Computed values

compound & symmetry & functional & optical reflectivity R at 450 nm [%] & optical reflectivity R at 550 nm [%] & optical reflectivity R at 633 nm [%] & optical reflectivity R at 650 nm [%] \\
\hline
Cu6ZnGe & P-6m2 & r²SCAN & 60 & 62 & 77 & 78 \\
SrPtSn4 & Cmcm & r²SCAN & 62 & 64 & 66 & 67 \\
LaIrC2 & Cc & r²SCAN & 41 & 43 & 48 & 47 \\
TiMnSn & P63/mmc & r²SCAN & 45 & 49 & 48 & 48 \\
Ca3NiAl3Ge2 & P-62m & r²SCAN & 47 & 58 & 54 & 52 \\
ScMgGa3 & Cmcm & r²SCAN & 63 & 58 & 62 & 63 \\
BaInSn4 & Immm & r²SCAN & 68 & 68 & 69 & 69 \\
SrIn4Sn4 & P42/nmc & r²SCAN & 73 & 77 & 77 & 76 \\
La2MnAuC & P4/mmm & r²SCAN & 43 & 48 & 50 & 51 \\
HfZr3Ge2C2 & P3m1 & r²SCAN & 51 & 52 & 51 & 51 \\
BaCu5AuP2 & P4/mmm & r²SCAN & 37 & 48 & 48 & 47 \\
Ca2EuAsCl3 & P4/mmm & r2SCAN+rVV10 & 17 & 18 & 16 & 16 \\
SrLa2Bi9 & P4/mmm & r2SCAN+rVV10 & 64 & 68 & 73 & 73 \\
Au4GaSn2Sb & P2/m & r²SCAN & 81 & 80 & 78 & 78 \\
La8CuAg2 & C2/m & r²SCAN & 62 & 68 & 69 & 69 \\
Nb6Mo5Ga & Immm & r²SCAN & 56 & 60 & 63 & 63 \\
LaRhPtAl2 & P4/nmm & r²SCAN & 50 & 53 & 54 & 54 \\
Sr2Ni4SbAs3 & P-4m2 & r²SCAN & 29 & 40 & 48 & 50 \\
SrGaGe3 & P2_1/m & r²SCAN & 48 & 46 & 44 & 44 \\
Ca2CuBe2P3 & P6_3/mmc & r²SCAN & 39 & 39 & 35 & 34 \\
Sr2MgCu4Sn3 & P-4m2 & r²SCAN & 46 & 52 & 57 & 58 \\
Y3Au3Ga8 & C2/m & r²SCAN & 58 & 60 & 59 & 60 \\
AuSbTeO6 & P-31c & r²SCAN & 10 & 14 & 14 & 14 \\
Ba3In2Sn4 & C2/m & r²SCAN & 56 & 52 & 50 & 50 \\